crystal  symmetry  system  theory  remark  result
Hf3Cu2Zn3  P-62m  neutral Xe interstitial, 24-atom cell, from the pure elements  HSE06  doubtful: it includes the strain energy of another functional's geometry  E$_{form}$ 6.16 eV
MgSnZn$_{2}$O$_{4}$(010)  Cm  8.4 Å thick  r2SCAN  -  EA 2.86 eV
CaLa$_{2}$Ag$_{6}$  P6/mmm  -  PET-OMat-S (machine-learned potential)  without LO-TO splitting  highest Γ-point phonon frequency 156 cm⁻¹
Fe2AlGe  Pm-3m  As substituting for Ge (site 1 of 2), 1 in 8  r2SCAN  -  lattice parameter a 5.676 angstrom; average distance from the impurity site to the 8 nearest atoms 2.382 angstrom; volume change per atom 0.090 %
Cr$_{2}$Pd$_{6}$Ni  Fmmm  -  PBEsol  not the ground state  net magnetization 0.57 μB/atom
VWSn(101)  I4/mmm  9.4 Å thick  PBEsol  -  surface energy 2.25 J m-2
Ti$_{2}$Ni$_{2}$Sn(100)  P4$_{2}$/mnm  13.5 Å thick  HISS  doubtful: it includes the strain energy of another functional's geometry  surface energy 2.17 J m-2
NbPd$_{9}$Ag$_{2}$  P4/mmm  Ag-site Li, 1 out of 4  SOGGA  -  N(E) within ~0.4 eV of E$_{F}$ 0.825 states/eV per atom
WC-type TaN  -  Ta-site Re, 1 out of 18  PBEsol  -  N(E) within ~0.4 eV of E$_{F}$ 0.156 states/eV per atom
Y$_{4}$OsBr$_{4}$  C2/c  -  HSE06  -  calculated largest gap near E$_{F}$ 1.367 eV; calculated energy gap between occupied and unoccupied states 1.367 eV
MgIrRhAl(110)  F-43m  10.7 Å thick  WC  doubtful  N(E) within ~0.2 eV of E$_{F}$ 0.459 states/eV per atom
CdHgZn$_{2}$Te$_{4}$  Pmm2  neutral Zn-on-Cd antisite, 32 atoms per supercell  LDA  -  calculated largest gap near E$_{F}$ 0.202 eV; calculated energy gap between occupied and unoccupied states 0.202 eV
NiCu5  P-3m1  (11-20) surface, 3.8 Å film  PBEsol  -  WF 4.56 eV
Na2GaI3  Immm  Br substituting for I (site 2 of 2), 1 in 27  LDA  doubtful: it includes the strain energy of another functional's geometry  energy of substitution -0.37 eV
Na$_{4}$FeO$_{3}$  Cc  neutral H interstitial, 48 atoms per supercell  evGW0@r2SCAN  -  calculated energy gap between occupied and unoccupied states 1.267 eV
HfAs  Cmcm  (001) surface, 10.9 Å film  r2SCAN  -  average nearest-neighbor distance 2.689 angstrom; z$_{max}$ − z$_{min}$ of the slab's atomic positions 8.934 angstrom; shortest interatomic distance 2.572 angstrom